Calculated properties

Ge(100)-2×1 surface saturated with H–Ge–Ge–OH dimers, all oriented the same way within a row, surface Ge atom (bonded to O and 2 Ge, and to O of the adsorbate; 1.6 Å below the adsorbate-free surface's top heavy atom) beside reacted O2 (inserted into a surface Ge-Ge bond), surface coverage 0.78 nm⁻² by PBEsol ΔSCF on r2SCAN+rVV10 geometries (remark: a 3p hole stands in for the 3d one; other products may be lower) => E<sub>B</sub>(Ge 3d5/2) (adsorbate-free surface E<sub>vac</sub> = 0, calibrated to one experimental line) 34.74 eV, Ge 3d5/2 CLS relative to the substrate component 0.87 eV